DFT results

According to r²SCANh, rhombohedral Sr3N2 (space group R-3c, rhombohedral) has a calculated minimum vertical band gap of 1.217 eV.